crystal & system & theory & remark & result \\
\hline
amorphous InGaZnO$_{4}$ with a low mass density of 4.75 g cm⁻³ & Ga atom (neighbours O at 1.82, 1.83, 1.86 and 1.92 Å; nearest metal In at 2.97 Å; 4.2 Å from the defect) at an O vacancy (charge +1; the missing O was bonded to 1 In, 1 Ga and 1 Zn; nearest metals In at 1.7 Å, Zn at 1.9 Å, Ga at 2.7 Å, Zn at 2.9 Å and Zn at 3.6 Å) & LAK on r2SCAN geometries & a learned potential made the glass; this form is never the stable one in HSE06 & site-projected s spin magnetisation (PAW sphere) 0.004 electrons; p-projected spin density integrated over the atomic PAW sphere 0.004 electrons; n$_{d}$↑ − n$_{d}$↓ in the atom's PAW sphere 0.001 electrons \\
a-InGaZnO (In:Ga:Zn = 1:3:2) & In atom (neighbours O at 2.08, 2.11, 2.11, 2.14, 2.26 and 2.27 Å; nearest metal Ga at 3.08 Å; 5.13 Å from the defect) at an O vacancy holding one H (charge 0; as H on metal; the missing O was bonded to 1 In, 1 Ga and 1 Zn; nearest metals Zn at 1.8 Å, Ga at 1.8 Å, In at 2.5 Å, Ga at 3.1 Å and Zn at 3.2 Å) & HSE06 on r2SCAN geometries & a learned potential made the glass; this form is never the stable one in HSE06 & site-projected s spin magnetisation (PAW sphere) 0.002 electrons; p-projected spin density integrated over the atomic PAW sphere 0.002 electrons; n$_{d}$↑ − n$_{d}$↓ in the atom's PAW sphere 0.001 electrons \\
amorphous Ga2O3 & O atom (neighbours Ga at 1.86 Å (which has 4 O), Ga at 2.01 Å (4 O), Ga at 2.05 Å (5 O), Ga at 2.29 Å (4 O); 2.35 Å from the defect) at an O vacancy holding one H (charge 0; as H on metal; the missing O was bonded to 3 Ga; nearest metals Ga at 1.7 Å, Ga at 1.9 Å, Ga at 2.1 Å, Ga at 2.8 Å and Ga at 3.1 Å) & LAK on r2SCAN geometries & a learned potential made the glass; this form is never the stable one in HSE06 & site-projected s spin magnetisation (PAW sphere) 0.022 electrons; p-projected spin density integrated over the atomic PAW sphere 0.081 electrons \\
gallium zinc oxide (amorphous, 1 Ga per 1 Zn) & O atom (neighbours Ga at 1.80 Å (which has 4 O), Ga at 1.86 Å (3 O), Zn at 2.03 Å (5 O); 3.07 Å from the defect) at an O vacancy (charge +1; the missing O was bonded to 2 Ga and 1 Zn; nearest metals Ga at 1.7 Å, Ga at 2.9 Å, Zn at 3.0 Å, Ga at 3.0 Å and Ga at 3.7 Å) & LAK on r2SCAN geometries & a learned potential made the glass; this form is never the stable one in HSE06 & site-projected s spin magnetisation (PAW sphere) 0.006 electrons; p-projected spin density integrated over the atomic PAW sphere 0.049 electrons \\
gallium zinc oxide (amorphous, 1 Ga per 2 Zn) & Zn atom (neighbours O at 1.90, 1.91, 2.04 and 2.06 Å; nearest metal Zn at 2.65 Å; 3.97 Å from the defect) at an O vacancy holding one H (charge 0; as H on metal; the missing O was bonded to 2 Ga and 2 Zn; nearest metals Ga at 1.8 Å, Zn at 2.6 Å, Zn at 2.8 Å, Zn at 3.3 Å and Ga at 3.4 Å) & LAK on r2SCAN geometries & a learned potential made the glass; this form is never the stable one in HSE06 & site-projected s spin magnetisation (PAW sphere) 0.001 electrons; p-projected spin density integrated over the atomic PAW sphere 0.001 electrons; n$_{d}$↑ − n$_{d}$↓ in the atom's PAW sphere 0.002 electrons \\
a-InGaZnO (In:Ga:Zn = 2:1:3) & In atom (neighbours O at 2.08, 2.15, 2.23 and 2.43 Å; H at 2.02 Å; nearest metal Zn at 3.04 Å; 2.02 Å from the defect) at an O vacancy holding one H (charge 0; as H on metal; the missing O was bonded to 2 In and 1 Zn; nearest metals Zn at 1.8 Å, In at 2.1 Å, In at 2.3 Å, In at 3.4 Å and Zn at 3.4 Å) & DFT (r2SCAN) & a learned potential made the glass; it may ionize in a larger cell; this form is never the stable one in HSE06 & site-projected s spin magnetisation (PAW sphere) 0.054 electrons; p-projected spin density integrated over the atomic PAW sphere 0.036 electrons; n$_{d}$↑ − n$_{d}$↓ in the atom's PAW sphere 0.008 electrons \\
indium zinc oxide (amorphous, 1 In per 3 Zn) & In atom (neighbours O at 2.08, 2.13 and 2.13 Å; nearest metal Zn at 2.78 Å; 2.13 Å from the defect) with the most spin in its sphere at an O vacancy holding one H (charge 0; as H on metal; the missing O was bonded to 2 In and 2 Zn; nearest metals Zn at 2.0 Å, In at 2.1 Å, In at 2.4 Å, Zn at 3.0 Å and Zn at 3.1 Å) & HSE06 on r2SCAN geometries & a learned potential made the glass; this form is never the stable one in HSE06 & site-projected s spin magnetisation (PAW sphere) 0.168 electrons; p-projected spin density integrated over the atomic PAW sphere 0.100 electrons; n$_{d}$↑ − n$_{d}$↓ in the atom's PAW sphere 0.000 electrons \\
a-InGaZnO (In:Ga:Zn = 1:4:1) & Ga atom (neighbours O at 1.81, 1.85, 1.86 and 1.92 Å; nearest metal Ga at 2.90 Å; 4.75 Å from the defect) at an O vacancy (charge +1; the missing O was bonded to 1 In, 2 Ga and 1 Zn; nearest metals In at 2.1 Å, Ga at 2.4 Å, Zn at 2.6 Å, Ga at 2.8 Å and Zn at 3.2 Å) & HSE06 on r2SCAN geometries & a learned potential made the glass; this form is never the stable one in HSE06 & site-projected s spin magnetisation (PAW sphere) 0.004 electrons; p-projected spin density integrated over the atomic PAW sphere 0.004 electrons; n$_{d}$↑ − n$_{d}$↓ in the atom's PAW sphere 0.000 electrons \\
amorphous In-Ga-Zn oxide (In:Ga:Zn = 3:1:1) & Zn atom (neighbours O at 1.99, 2.01, 2.02 and 2.05 Å; nearest metal Zn at 3.13 Å; 2.4 Å from the defect) at interstitial H (charge 0; as H on metal; nearest metals In at 1.9 Å, Ga at 2.0 Å, Zn at 2.4 Å, In at 3.5 Å and Zn at 3.6 Å) & LAK on r2SCAN geometries & a learned potential made the glass; the structure isn't a minimum in HSE06; this form is never the stable one in HSE06 & site-projected s spin magnetisation (PAW sphere) -0.004 electrons; p-projected spin density integrated over the atomic PAW sphere -0.004 electrons; n$_{d}$↑ − n$_{d}$↓ in the atom's PAW sphere 0.001 electrons \\
amorphous In-Ga-Zn oxide (In:Ga:Zn = 1:1:2) & O atom (neighbours Ga at 1.85 Å (which has 3 O), Ga at 1.86 Å (4 O), Zn at 1.97 Å (4 O); 3.17 Å from the defect) at an O vacancy (charge +1; the missing O was bonded to 1 Ga and 2 Zn; nearest metals Ga at 1.9 Å, Zn at 2.1 Å, Zn at 2.5 Å, Zn at 3.2 Å and Ga at 3.3 Å) & DFT (r2SCAN) & a learned potential made the glass; this form is never the stable one in HSE06 & site-projected s spin magnetisation (PAW sphere) 0.005 electrons; p-projected spin density integrated over the atomic PAW sphere 0.053 electrons \\